RbCsPo5 (No. 8) by r2SCAN+rVV10 → average partial charge on cesium by Bader partitioning 0.73 e, average partial charge on rubidium by Bader partitioning 0.78 e, average partial charge on polonium by Bader partitioning -0.30 e
TaCr3Cu2S8 (No. 6) by r2SCAN → average partial charge on copper by Bader partitioning 0.59 e, average partial charge on chromium by Bader partitioning 1.38 e, average partial charge on tantalum by Bader partitioning 2.11 e, average partial charge on sulfur by Bader partitioning -0.93 e
NpLi2NaBr8 (No. 2) by r2SCAN+U → average partial charge on sodium by Bader partitioning 0.88 e, average partial charge on lithium by Bader partitioning 0.90 e, average partial charge on neptunium by Bader partitioning 2.17 e, average partial charge on bromine by Bader partitioning -0.61 e
HgKP3O9 (No. 19) by r2SCAN → average partial charge on potassium by Bader partitioning 0.90 e, average partial charge on mercury by Bader partitioning 1.30 e, average partial charge on phosphorus by Bader partitioning 3.85 e, average partial charge on oxygen by Bader partitioning -1.53 e
Sc3NaCs2F12 (No. 166) by r2SCAN → average partial charge on cesium by Bader partitioning 0.95 e, average partial charge on sodium by Bader partitioning 0.91 e, average partial charge on scandium by Bader partitioning 2.25 e, average partial charge on fluorine by Bader partitioning -0.80 e
SnZrScC (No. 164) by r2SCAN → average partial charge on scandium by Bader partitioning 1.64 e, average partial charge on zirconium by Bader partitioning 1.62 e, average partial charge on tin by Bader partitioning -1.03 e, average partial charge on carbon by Bader partitioning -2.23 e
Y4C3 (I-43d) by r2SCAN → average partial charge on yttrium by Bader partitioning 1.71 e, average partial charge on carbon by Bader partitioning -2.28 e
Sc4CP2 (No. 55) by r2SCAN → average partial charge on scandium by Bader partitioning 1.60 e, average partial charge on carbon by Bader partitioning -2.41 e, average partial charge on phosphorus by Bader partitioning -1.99 e